rev-vdW-DF2 predicts that the bond-breaking step that turns adsorbed AlH2I into adsorbed AlHI plus hydrogen adatom on Al/Co-terminated CoAl(110) (remark: this method missed its lab check) has an activation energy from the adsorbed reactant of 0.00 eV and a saddle-point energy with respect to the gaseous reactant of -3.62 eV.

rev-vdW-DF2 predicts that the surface reaction cyclo[CH(CH2CH3)CH2CH2CH2CH2](ads) → cyclo[C(CH2CH3)CH2CH2CH2CH2](ads) + H(ads) on Mo(110) (remark: this method missed its lab check) has an activation energy from the adsorbed reactant of 0.80 eV and a saddle-point energy with respect to the gaseous reactant of 0.03 eV.

r2SCAN+rVV10//rev-vdW-DF2 gives the reaction SiCl2N(C(CH3)(NCH3))(CH3)* → Me-amd* + SiCl2* on Ru/Si-terminated CsCl-type RuSi(110) (Me-amd: N,N'-dimethylacetamidinate) (remark: the same calculation in rev-vdW-DF2 missed its lab check) an activation energy from the adsorbed reactant of 0.50 eV.

r2SCAN+rVV10//rev-vdW-DF2 predicts that the reaction Ti(N(CH3)2)2Cl2* → Ti(N(CH3)2)Cl2* + N(CH3)2* on Al-terminated γ-TiAl(110) (remark: the same calculation in rev-vdW-DF2 missed its lab check; the slab's lower magnetic state isn't used) has an activation energy from the adsorbed reactant of 0.75 eV and a saddle-point energy with respect to the gaseous reactant of -1.75 eV.